Calculated properties

Formula; Space group; Theory; Remark; net spin moment [μB per atom]
Eu₂Co₂I; P6₃/mmc, no. 194; r²SCAN; the magnetic order is undecided; 2.33
Ni₂V₄O₉; Cc, no. 9; r²SCAN+U; the magnetic order is undecided; 0.13